1. quartz (SiO₂) (No. 154), substitutional Mg on the Si site complexed with substitutional P on the Si site, total magnetization (μB): 1 for q = +2, 0 for q = +1: HISS (remark: it has rearranged away from the named sites; such values missed their lab check) energy released on relaxing charge state +2 from the equilibrium geometry of charge state +1 to its own 1.62 eV, SHR in charge state +2, from the geometry of charge state +1 44, ħω_eff, charge state q = +2, along the +2/+1 configuration coordinate 31 meV, energy released on relaxing charge state +1 from the equilibrium geometry of charge state +2 to its own 1.78 eV, SHR in charge state +1, from the geometry of charge state +2 44, ħω_eff, charge state q = +1, along the +2/+1 configuration coordinate 35 meV
2. monoclinic HfO₂ (No. 14), substitutional In on the Hf site complexed with substitutional Lu on the Hf site, net spin moment: 1 μB for charge -1, 0 μB for charge -2, metastable defect configuration for charge -1: DD-r2SCAN (remark: one charge is never the lowest (negative U); the pair isn't bound at some charges; from an extrapolated curve; such values missed their lab check) energy released on relaxing charge state -1 from the equilibrium geometry of charge state -2 to its own 1.00 eV, SHR in charge state -1, from the geometry of charge state -2 33
3. corundum (Al₂O₃), substitutional La on the Al site, total magnetization (μB): 1 for q = +1, 0 for q = 0: r2SCAN (remark: from an extrapolated curve; such values missed their lab check) energy released on relaxing charge state +1 from the equilibrium geometry of charge state 0 to its own 0.60 eV, SHR in charge state +1, from the geometry of charge state 0 9.0
4. AlN, substitutional Ga on the Al site complexed with an Al vacancy defect, total magnetization (μB): 2 for q = -1, 1 for q = -2: HISS (remark: such values missed their lab check) energy released on relaxing charge state -1 from the equilibrium geometry of charge state -2 to its own 0.87 eV, SHR in charge state -1, from the geometry of charge state -2 13, ħω_eff, charge state q = -1, along the -1/-2 configuration coordinate 59 meV, energy released on relaxing charge state -2 from the equilibrium geometry of charge state -1 to its own 0.90 eV, SHR in charge state -2, from the geometry of charge state -1 13, ħω_eff, charge state q = -2, along the -1/-2 configuration coordinate 63 meV
5. rutile TiO₂, substitutional Ni on the Ti site, total magnetization (μB): 1 for q = -1, 2 for q = -2: HISS (remark: depends on the cell's size; such values missed their lab check) energy released on relaxing charge state -1 from the equilibrium geometry of charge state -2 to its own 1.22 eV, SHR in charge state -1, from the geometry of charge state -2 25, ħω_eff, charge state q = -1, along the -1/-2 configuration coordinate 43 meV, energy released on relaxing charge state -2 from the equilibrium geometry of charge state -1 to its own 1.39 eV, SHR in charge state -2, from the geometry of charge state -1 29, ħω_eff, charge state q = -2, along the -1/-2 configuration coordinate 44 meV
6. 4H-SiC (P63mc), Be on Si's site next to Mg on Si's site, on the quasi-cubic site of Si and the quasi-cubic site of Si, net spin 0 μB at charge -2 and 1 μB at charge -3, in a metastable form at charge -3: HISS (remark: the spin is unsure; a lower electronic state was found; the pair isn't bound at some charges; such values missed their lab check) energy released on relaxing charge state -2 from the equilibrium geometry of charge state -3 to its own 0.53 eV, SHR in charge state -2, from the geometry of charge state -3 14, ħω_eff, charge state q = -2, along the -2/-3 configuration coordinate 34 meV, energy released on relaxing charge state -3 from the equilibrium geometry of charge state -2 to its own 1.00 eV, SHR in charge state -3, from the geometry of charge state -2 18, ħω_eff, charge state q = -3, along the -2/-3 configuration coordinate 53 meV
7. β-Si3N4 (P63/m), Ti on Si's site next to interstitial H, net spin 0 μB at charge +1 and 1 μB at charge 0, in a metastable form at charge 0: r2SCAN (remark: such values missed their lab check) energy released on relaxing charge state +1 from the equilibrium geometry of charge state 0 to its own 0.75 eV, SHR in charge state +1, from the geometry of charge state 0 11, ħω_eff, charge state q = +1, along the +1/0 configuration coordinate 60 meV, energy released on relaxing charge state 0 from the equilibrium geometry of charge state +1 to its own 0.74 eV, SHR in charge state 0, from the geometry of charge state +1 11, ħω_eff, charge state q = 0, along the +1/0 configuration coordinate 58 meV
8. monoclinic ZrO2 (P21/c), Ir on Zr's site, net spin 1 μB at charge -4 and 0 μB at charge -5: HISS (remark: it has rearranged away from the named sites; one charge is never the lowest (negative U); such values missed their lab check) energy released on relaxing charge state -4 from the equilibrium geometry of charge state -5 to its own 1.10 eV, SHR in charge state -4, from the geometry of charge state -5 36, ħω_eff, charge state q = -4, along the -4/-5 configuration coordinate 25 meV, energy released on relaxing charge state -5 from the equilibrium geometry of charge state -4 to its own 1.04 eV, SHR in charge state -5, from the geometry of charge state -4 34, ħω_eff, charge state q = -5, along the -4/-5 configuration coordinate 25 meV
9. C (Fd-3m), Co on C's site, net spin 0 μB at charge +1 and 1 μB at charge 0: HISS (remark: such values missed their lab check) energy released on relaxing charge state +1 from the equilibrium geometry of charge state 0 to its own 0.28 eV, SHR in charge state +1, from the geometry of charge state 0 5.8, ħω_eff, charge state q = +1, along the +1/0 configuration coordinate 49 meV, energy released on relaxing charge state 0 from the equilibrium geometry of charge state +1 to its own 0.27 eV, SHR in charge state 0, from the geometry of charge state +1 5.4, ħω_eff, charge state q = 0, along the +1/0 configuration coordinate 50 meV